{"formula": "intermetallic La2RhIn4Pb2", "sg": "I4/mmm, #139", "xc": "HSE06 hybrid DFT", "calculated energy band gap [eV]": 0.00}
{"formula": "C4H16Cl6N2Pt", "sg": "Immm", "case": "at 4 GPa", "xc": "HSE06+D3", "calculated energy band gap [eV]": 3.40}
{"formula": "CO", "sg": "Pnma", "case": "at 0.5 GPa", "xc": "HSE06+D3", "calculated energy band gap [eV]": 7.29}
{"formula": "Pb2FeTaO6", "sg": "Pmm2", "case": "+1% uniaxial strain along [001]", "xc": "PBEsol+DMFT", "remark": "not the ground state", "calculated energy band gap [eV]": 1.66}